Computed values

DFT-r2SCAN gives Sc3RuGe3 (C2/m) an absorption of a small sphere in water (400 to 700 nm) of 13 μm²/μm³ and an absorption of a small sphere in water (700 to 1350 nm) of 7.1 μm²/μm³.
DFT-r2SCAN predicts that K2Pt(CO3)2 (C2/m) has a field gradient Vzz (K) of 0.62 ×10²¹ V/m², a field gradient's asymmetry (K) of 0.21, a quadrupole coupling size (K) of 0.902 MHz, a highest NQR line (K) of 0.454 MHz, a field gradient Vzz (C) of 2.92 ×10²¹ V/m² and a field gradient's asymmetry (C) of 0.45.
DFT-r2SCAN predicts that Mg3Pt12In (P4/mmm) has an absorption of a small sphere in water (400 to 700 nm) of 13 μm²/μm³ and an absorption of a small sphere in water (700 to 1350 nm) of 4.3 μm²/μm³.
DFT-r2SCAN predicts that Ba2Zn2In (Cmmm) has a width of hyperbolic range of 0.00 eV and a mean interband ε2 from 800 to 2500 nm of 31.
r2SCAN+U gives Cs2TlMo3F12 (C2/m) a nearest neighbours (Mo–F) of 2.02 Å, a nearest neighbours (Tl–F) of 2.79 Å and a nearest neighbours (Cs–F) of 2.94 Å.
r2SCAN+U predicts that TaVO4 (Cmmm) has an energy above hull of 39 meV/atom, a density of 7.36 g/cm³ and a formation energy with spin-orbit coupling of -2.918 eV/atom.
DFT-r2SCAN predicts that MgNbMn4 (F-43m) has a log moment slope with log volume of 2.13 and a hydrostatic bulk modulus of 60.2 GPa.
DFT-r2SCAN predicts that MgAg3Au2 (Cmmm) has a permittivity at 633 nm (ε1) of -16 and a permittivity at 633 nm (ε2) of 4.9.